DFT results

compound  symmetry  system  theory  remark  ΔHf [eV/atom]
TaTiRu2  P4/mmm  -  DFT (PBEsol)  doubtful: it includes the strain energy of another functional's geometry  -0.52
CoMoS2Se2  Cm  -  DFT (PBE)  doubtful: it includes the strain energy of another functional's geometry  -0.37
HfZr2N3  Immm  -  DFT (PBE)  doubtful: it includes the strain energy of another functional's geometry  -1.83
YAgTe2  P-421m  -  DFT (PBE)  doubtful: it includes the strain energy of another functional's geometry  -0.92
NbWS4  Pm  sheet, 1L  PET-MAD-S 1.6 (machine-learned potential)  doubtful: it includes the strain energy of another functional's geometry  -1.07
NiAu  R-3m  -  DFT (PBE)  -  0.18
ordered InSe0.5S0.5  P63mc  -  PBE+D3(BJ)  -  -0.54
ordered NbAs0.5P0.5  Imm2  -  DFT (PBE)  -  -0.87